At the ωB97M-V/SMD//B3LYP-D4 level, the oxidative reaction between the HO2⁻ ion and the Si–H bond of Si(GeH3)F2–H (model cluster for SiGe) in aqueous medium (reactants plus 3 explicit H2O, etchant conc. 1 M, multistep oxidative route) (remark: this method missed its lab check; the change with temperature is unreliable; probably too high, as this functional overestimates saddles with a long O-O bond) shows a Gibbs energy of activation at 80 °C taken as the largest increase from the reactants or any preceding minimum on or off the reaction path of 79.7 kJ mol⁻¹ and a decadic logarithm of the Eyring–Polanyi rate per bond in s⁻¹ at 80 °C with etchant at 1 mol dm⁻³ of 1.1.
At the ωB97X-D3(BJ) level, the gas-phase protolysis BBr(NH2)2 + NH3 → B(NH2)3 + HBr shows a B–Br bond distance (reacting bond, first reactant) of 1.96 angstrom, a MBO(B–Br) for the reacting bond in the first reactant of 1.16, a B partial charge in the first reactant (Hirshfeld scheme) of 0.17 e, a length of the hydrogen–nitrogen bond that reacts in the second reactant of 1.01 angstrom and a Mayer bond index for the H-N bond that reacts in the second reactant of 1.00.
According to optB86b-vdW on r2SCAN geometries, Ti on Si's site in Pd2Si (space group P-62m) (the lowest of the inequivalent sites) (remark: not checked against measurements) has a heat of solution of titanium (references: bulk Ti and bulk Si) of 0.53 eV.
At the DFT (r2SCAN) level, TaAl3 (space group I4/mmm) (D022 structure, under a constant hydrostatic pressure of 8 GPa, in tension along [001], other stresses relaxed, stress and strain counted from the hydrostatic state) (remark: past the first instability in r2SCAN) shows a true stress σ at a tensile strain of 32.5% of 41.1 GPa.
According to DFT (r2SCAN), a Ga atom (bonded to 4 O; 3.32 Å from the defect) at interstitial H (charge -1; as H on metal; nearest metals In at 1.9 Å, In at 1.9 Å, Zn at 2.3 Å, In at 2.7 Å and Ga at 3.3 Å) in amorphous oxide with a metal composition of In:Ga:Zn = 3:2:1 (remark: such values missed their lab check; a learned potential made the glass; usually not the lowest form at this charge; the sign means little, as η is near 1) has a C_Q(⁷¹Ga) of 16.3 MHz and a quadrupole asymmetry parameter η of 0.91.
According to r2SCAN with semicore states, a Zn atom (bonded to 5 O at 1.90 to 2.33 Å) in amorphous In-Ga-Zn oxide (In:Ga:Zn = 1:4:1) (defect-free, quenched sample 8) (remark: such values missed their lab check; a learned potential made the glass) has a ⁶⁷Zn quadrupole coupling constant (C_Q) of 41.1 MHz.
At the harmonic transition-state theory on r2SCAN+rVV10//rev-vdW-DF2 level, the reaction Rh(acac)(cod)* → Rh(cyclo[CH2CH2CHCHCH2CHCHCH])(acac)* + H* on Rh(211) (acac: acetylacetonate, cod: 1,5-cyclooctadiene) (remark: the same calculation in rev-vdW-DF2 missed its lab check on barriers; the slab's lower magnetic state isn't used) shows a decadic logarithm of the forward rate coefficient in s⁻¹ at 200 °C of 10.2, a decadic logarithm of the forward rate coefficient in s⁻¹ at 300 °C of 10.7 and a decadic logarithm of the forward rate coefficient in s⁻¹ at 400 °C of 11.1.
At the hybrid DFT (HSE06) level, C on O's site with added H near the interface of amorphous SiO2 on β-Ga2O3(-201) (3.2 Å from interface 1 on the β-Ga2O3 side) (remark: one site in one model; shallow levels aren't counted; the passivant doesn't stay bonded at the defect; includes a wider rearrangement of the stack; its depth differs with its charge) shows an equilibrium charge state for EF at EV of β-Ga2O3 of 7 e and a stable defect charge with Fermi energy at the conduction band bottom of β-Ga2O3 of -1 e.
At the PBEsol at r2SCAN's lattice level, a defect pair of hydrogen at an interstitial site and a lanthanum monovacancy in rhombohedral LaAlO3 (q = -2, point group C2) shows a H–O bond length at the defect of 0.982 angstrom.
At the HSE06//r2SCAN+rVV10 level, the removal of one surface atom as GeO(g) on O-covered buckled-dimer Si0.5Ge0.5(100)-p(2×2) (13.1 O per nm², starting from the bare surface) (1.23 nm² supercell) (remark: not checked against measurements; a rebuilt layer, which a real surface needn't reach; an upper bound; one random arrangement of the alloy) shows a removal energy at the easiest site found, with any ligands taken from the surface of 5.26 eV.
According to DFT (r2SCAN), a Zn atom (bonded to 4 O; 3.30 Å from the defect) at an O vacancy with one H 2.9 Å away (charge -1; as H on metal; the missing O was bonded to 4 Zn; the metals nearest to the vacant site are Zn at 1.1 Å, Zn at 1.6 Å, Zn at 2.2 Å, Zn at 3.2 Å and Zn at 3.3 Å) in amorphous oxide with a metal composition of In:Ga:Zn = 1:1:4 (remark: such values missed their lab check; a learned potential made the glass; metals trap two of the electrons, and in HSE06 such forms are almost never as stable as charge +1; includes a lasting rearrangement of the glass) has a ⁶⁷Zn quadrupole coupling constant (C_Q) of -12.2 MHz and a quadrupole asymmetry parameter η of 0.10.
According to RPBE on r2SCAN geometries, a rhenium atom occupying an aluminum lattice site in NiAl (space group Pm-3m) (remark: not checked against measurements) has a heat of solution of rhenium (references: bulk Re and bulk Al) of 2.54 eV.